Compound	Space group	Case	Method	Result
Zn12As7Te2(112) surface	C2/m	-	PBEsol	work function 4.98 eV
cubic Ba2CaWO6(110) surface	-	-	r2SCAN	surface energy σ 1.07 J/m2
Cs12Ag5BiCuV5Te24	F222	-	r2SCAN+rVV10	theoretical density 5.13 g/cm3; formation energy with respect to competing phases 52 meV/atom; cohesive energy Ec 3.14 eV/atom
Ta8CoPt7Ga8	F-43m	-	r2SCAN	theoretical density 13.31 g/cm3; formation energy with respect to competing phases 33 meV/atom; cohesive energy Ec 6.07 eV/atom; N(EF) 0.49 per eV per atom
Pd9Zn9Si2	I4mm	-	r2SCAN	ΔHf -0.51 eV/atom
Th2GeTe	R-3m	(0001) surface	PBEsol	work function 4.27 eV
Cu2SO4(100) surface	I4_1/a	-	r2SCAN+U+rVV10	surface energy σ 0.32 J/m2
kyawthuite (BiSbO4)	-	-	G0W0 with the Bethe-Salpeter equation (from r2SCAN)	calculated Eg^opt (G0W0+BSE) 4.22 eV; lowest direct exciton energy (G0W0+BSE) 4.28 eV; calculated binding energy of the exciton associated with the optical gap 0.42 eV